First-principles data

- intermetallic ScHf4Zn5 (P4/mmm), Ti incorporated on the Sc sublattice (TiSc), 1 of 4 replaced: PET-OMat-S (machine-learned potential) substitution energy 0.45 eV
- TaFe2Al (P4/mmm), Si substituting for Al, 1 in 8: MACE-MPA-0 (machine-learned potential) substitution energy -0.17 eV
- NaCl-type CdS, Fe incorporated on the Cd sublattice (FeCd), 1 of 27 replaced: SevenNet-l3i5 (machine-learned potential) substitution energy 1.19 eV
- Y2CSe (P63/mmc), As incorporated on the C sublattice (AsC), 1 of 8 replaced: DFT-LDA (remark: doubtful: it includes the strain energy of another functional's geometry) substitution energy -1.98 eV
- CsC2O2 (C2/m), N incorporated on the C sublattice (NC), 1 of 16 replaced: r2SCAN meta-GGA substitution energy 2.13 eV
- indium bismuth telluride (In4BiTe2) (I41/amd), Pb incorporated on the Bi sublattice (PbBi), 1 of 4 replaced: PET-OMAD-S (machine-learned potential) substitution energy 0.09 eV
- Ti2RhSi2 (P4/mbm), As substituting for Si, 1 in 12: rev-vdW-DF2 (remark: doubtful: it includes the strain energy of another functional's geometry) substitution energy 0.38 eV
- intermetallic Ti3Pd5 (P4/mmm), Ge incorporated on the Ti sublattice (GeTi) (next to 10 Pd and 4 Ti), 1 of 12 replaced: PET-MAD-S 1.6 (machine-learned potential) substitution energy 0.87 eV
- Ca3Ir2Ga (R-3c), Si substituting for Ga, 1 in 4: r2SCAN+SOC (remark: doubtful: it includes the strain energy of another functional's geometry) substitution energy -0.62 eV
- tin silicide (SnSi7) (Pmm2), As incorporated on the Si sublattice (AsSi) (site 4 of 7), 1 of 28 replaced: mBEEF (remark: doubtful: it includes the strain energy of another functional's geometry) substitution energy 0.51 eV
- Ca2Mg3Ir (P63/mmc), La substituting for Ca, 1 in 12: HSE06 hybrid DFT substitution energy -0.30 eV
- NiAs-type TiSe, Zn incorporated on the Ti sublattice (ZnTi), 1 of 18 replaced: DFT (PBEsol) substitution energy 2.65 eV
- Ga2PAs (P1), Sn substituting for Ga (site 3 of 4), under +2% of biaxial strain in the (010) plane ({110} on the underlying cubic axes), 1 in 16: PET-MAD-S 1.6 (machine-learned potential) substitution energy 0.90 eV
- strontium magnesium rhodium oxide (Sr2MgRhO6) (R-3), S incorporated on the O sublattice (SO), 1 of 18 replaced: MACE-MPA-0 (machine-learned potential) (remark: not the ground state) substitution energy 2.53 eV
- intermetallic Mg2AuIn (P4/mmm), Pb incorporated on the In sublattice (PbIn), 1 of 8 replaced: PET-OMat-S (machine-learned potential) substitution energy 0.13 eV
- In2Al3P2As3 (Cm), Te incorporated on the P sublattice (TeP) (next to 4 Al), 1 of 6 replaced: r2SCAN meta-GGA substitution energy 1.35 eV
- Ti2GaN MAX phase, Ni incorporated on the Ga sublattice (NiGa), 1 of 8 replaced: r2SCAN+rVV10 substitution energy 1.16 eV
- zirconium vanadium manganese germanide (Zr2VMnGe2) (P-4m2), Fe incorporated on the Mn sublattice (Fe(Mn)), 1 of 4 replaced: SevenNet-l3i5 (machine-learned potential) substitution energy 0.02 eV
- intermetallic LaY2Ni9 (C2/m), Co incorporated on the Ni sublattice (CoNi) (site 3 of 3), 1 of 27 replaced: MACE-MPA-0 (machine-learned potential) substitution energy 0.40 eV
- Ni3Sn-type Ti3In, Ta incorporated on the Ti sublattice (TaTi), 1 of 18 replaced: HSE06 hybrid DFT substitution energy 0.19 eV
- niobium gallium carbide (Nb2GaC) (R-3m), Cd incorporated on the Ga sublattice (CdGa), 1 of 7 replaced: r2SCAN meta-GGA substitution energy 0.60 eV
- intermetallic Y5Ru2Ga (Fmmm), Ge incorporated on the Ga sublattice (GeGa), 1 of 4 replaced: r2SCAN meta-GGA substitution energy -0.54 eV
- Sc4GeAsTe2 (P2/m), Sb incorporated on the As sublattice (SbAs), 1 of 4 replaced: HSE06 hybrid DFT substitution energy 1.14 eV
- nickel gallium arsenide (Ni5GaAs) (P4/mmm), Co incorporated on the As sublattice (CoAs), 1 of 4 replaced: DFT (PBEsol) substitution energy 3.18 eV